Computed values

- tetragonal Au<sub>4</sub>CaPd<sub>2</sub> in I4/mmm, No. 139, Cd at the Au position, 1/16 substitution: r2SCAN lattice constant a 6.939 Å, lattice constant c 5.410 Å, mean distance from the doped site to its 9 nearest neighbours 2.856 Å, change in volume per atom 0.469 %
- tetragonal ClFeMoO<sub>4</sub> in P4/nmm, No. 129, 2D form, layer count 1: rev-vdW-DF2 (remark: not the ground state) electron affinity 6.96 eV
- orthorhombic Cu<sub>4</sub>Pd<sub>8</sub>ScY<sub>3</sub> in Immm, No. 71: PBEsol energy of formation -0.63 eV per atom
- tetragonal NbSnTi<sub>2</sub> in P4/mmm, No. 123, Ta at the Ti position, 1/16 substitution: HSE06 substitution energy 0.20 eV
- (010) monoclinic AuSbSrTe<sub>3</sub> surface in P2<sub>1</sub>/m, No. 11, 11.0 Å slab: HSE12 calculated band gap 1.45 eV
- monoclinic As<sub>3</sub>K<sub>3</sub>MgO<sub>12</sub>Zn<sub>2</sub> in C2, No. 5: PBEsol energy of mixing from KMgAsO4 and KZnAsO4 in the I-4 structure -0.042 meV/atom
- (11-20) trigonal BGaNP surface in P3m1, No. 156, 4.8 Å slab: LDA electron affinity 4.53 eV
- cubic Co<sub>3</sub>Si in Fm-3m, No. 225, neutral Si on the Co site (next to 4 Co and 4 Si), calculated in a cell of 32 atoms: PBEsol mean outward shift of the defect site's first shell of neighbours -0.059 Å, largest shift of a host atom 0.199 Å
- cubic Laves phase Co<sub>2</sub>Ti, Nb at the Ti position, 1/8 substitution: LDA density of states within about 0.4 eV of the Fermi level 1.424 states/eV per atom
- orthorhombic Cr<sub>3</sub>Nb<sub>6</sub>V<sub>2</sub>Zr in Cmmm, No. 65: SOGGA11 (remark: doubtful: it includes the strain energy of another functional's geometry) energy of formation 0.10 eV per atom
- Cs4BeP2 in R-3m, (11-20) surface, 6.0 Å film: r2SCAN ionization potential 1.54 eV
- AgAuSc, thin (110)-oriented layer, ≈7 Å thick, Ag → Cd substitution at the outermost Ag sites: HISS calculated band gap 0.00 eV
- tetragonal MgPd<sub>6</sub>W in P4/mmm, No. 123, neutral missing Pd atom (next to 2 Mg, 8 Pd and 2 W), relative to the pure elements, supercell of 32 atoms: r2SCAN defect formation energy 2.04 eV
- SnPtO4, neutral Sn vacancy in a sheet, 36-atom cell: PBEsol calculated gap between filled and empty levels 0.026 eV
- (10-10) trigonal Ag<sub>2</sub>CrO<sub>2</sub> surface in P-3m1, No. 164, 5.0 Å slab: r2SCAN+SOC density of states within about 0.2 eV of the Fermi level 0.268 states/eV per atom, largest spin moment on one atom 2.696 μB, largest orbital moment on one atom, in size 0.027 μB
- (10-10) hexagonal Ag<sub>5</sub>Al surface in P-62m, No. 189, 17.1 Å slab: r2SCAN mean distance to the nearest neighbour 2.792 Å, distance between the film's outermost nuclei 15.76 Å, shortest distance between two atoms 2.712 Å
- (10-10) hexagonal In<sub>3</sub>Ir<sub>2</sub>Ti<sub>3</sub> surface in P-62m, No. 189, 12.6 Å slab: PBEsol work function 4.23 eV
- Ta4MoC4 in I4/m: PBEsol volume 11.7 Å³ per atom
- tetragonal ordered Hg<sub>0.5</sub>Zn<sub>0.5</sub>S in I-42d, No. 122: PET-OMAD-S (machine-learned potential) shear modulus (Hill average) 23.85 GPa, Young's modulus (Hill average) 63.98 GPa, elastic constant C11 86.18 GPa, elastic constant C12 58.61 GPa, elastic constant C13 57.73 GPa, elastic constant C33 84.09 GPa
- (100) tetragonal Ag<sub>2</sub>GaSiSr surface in I4mm, No. 107, 6.7 Å slab: r2SCAN work function 3.81 eV
- (100) orthorhombic perovskite LaO<sub>3</sub>Y surface, 9.1 Å slab: HSE06 electron affinity 1.76 eV
- M'-type GdO<sub>4</sub>Ta, La at the Gd position, 1/4 substitution: PBEsol lattice constant a 5.183 Å, lattice constant b 5.526 Å, lattice constant c 5.365 Å, mean distance from the doped site to its 8 nearest neighbours 2.457 Å, change in volume per atom 2.279 %
- NiZnAs in F-43m, neutral As vacancy, 24-atom cell: PBEsol+DMFT largest lasting moment of a d shell in the paramagnet 0.063 μB, largest instantaneous moment of a d shell 0.949 μB
- BaZnTiSe4 in P4/nbm, (101) surface, 9.6 Å film: HSEsol+SOC calculated band gap 2.39 eV